Simulation summary

When gas-phase ligand exchange between SiF4 and BCl3 to form SiClF3 and BCl2F is calculated with ωB97X-D3(BJ), the Si–Cl internuclear separation for the new bond in the first-listed product is 2.00 Å, the Mayer's bond order for the new silicon-chlorine bond in the first-listed product is 1.28, the q_Si (Hirshfeld, product 1) is 0.59 e, the r(B–F) for the bond formed in the second product is 1.32 Å, the MBO of the newly formed B–F bond in product 2 is 1.27 and the Hirshfeld (stockholder) charge on the second product's B atom is 0.25 e.